First-principles data

DD-PBE0 on HSE06 geometries predicts that the Ba(Hf)–Nb(Hf) center in baddeleyite-type hafnium oxide (charge 0, spin 1/2, about C1 symmetry, nucleus: Hf with 7 O at 1.97 to 2.46 Å, 2.26 Å from the atom with the most spin) (remark: this charge is never the stable one; the isotropic part lacks core polarization) has an isotropic hyperfine coupling constant of ¹⁷⁷Hf of -20.8 MHz and a dipolar ¹⁷⁷Hf hyperfine coupling constant T (A∥ = a_iso + 2T) of -0.56 MHz.